Computed values

[r2SCAN meta-GGA] ordered Cs0.25Rb0.75PbI3 (Pm): direction-averaged optical dielectric constant = 4.381, static refractive index n(0) averaged over directions = 2.093
[DFT (PBEsol)] AlGa2Sb3 (I-4m2), uniaxially strained by +3.6% along [100]: theoretical E_g^dir = 0.186 eV
[DFT (PBEsol)] ordered Sr2AsCl0.5Br0.5 (P2/m): theoretical energy band gap = 1.24 eV
[SevenNet-0 (machine-learned potential)] GaCoRuTi (F-43m): arithmetic mean of the Voigt and Reuss shear moduli = 52.46 GPa, modulus of elasticity (Hill average) = 144.9 GPa, elastic stiffness constant C11 = 244.9 GPa, elastic stiffness constant C12 = 182.5 GPa, elastic stiffness constant C44 = 74.30 GPa, Poisson's ratio (Voigt–Reuss–Hill average) = 0.381
[HSEsol] VGeBi (I4mm): frequency of the lowest Γ-point optical mode (negative values denote imaginary frequencies) = 82.60 cm-1
[r2SCAN meta-GGA] ZrTi3N2 (Imma), at 4 GPa: a = 6.158 Å, length of lattice vector b = 6.951 Å, unit-cell parameter c = 7.295 Å, calculated density = 5.591 g cm⁻³, mean nearest-neighbour (NN) spacing = 2.090 Å, minimum first-shell coordination distance d_min of Zr = 2.174 Å
[r2SCAN meta-GGA] Al3NiW2 (R-3m), -4.5% strain along the [0001] axis, no transverse cell relaxation (remark: without LO-TO splitting): highest Γ-point phonon frequency = 619 cm-1
[HSE06 hybrid DFT] Ni2CuIn (P4/mmm) (remark: doubtful: it includes the strain energy of another functional's geometry): formation energy from the elements = -0.09 eV/atom
[r2SCAN+D3(BJ)] ZrHf2SeTe5 (P3m1), at p = 4 GPa: a = 3.832 Å, unit-cell parameter c = 18.97 Å, calculated density = 8.020 g cm⁻³, mean nearest-neighbour (NN) spacing = 2.805 Å, minimum first-shell coordination distance d_min of Se = 2.652 Å, longest center-to-vertex distance in the Se coordination polyhedron = 2.652 Å
[r2SCAN+rVV10] Cu3Pd (I4/mmm): formation energy from the elements = -0.09 eV/atom
[PET-OMat-S (machine-learned potential)] AlAuNiZr (P-3m1): B_0 = 138 GPa
[DFT (PBEsol)] IrRuBaGe2 (F222): a = 6.030 Å, length of lattice vector b = 6.033 Å, unit-cell parameter c = 11.07 Å, calculated density = 9.494 g cm⁻³, mean nearest-neighbour (NN) spacing = 2.632 Å, mean bond length at the Ba site for 22-fold coordination = 3.645 Å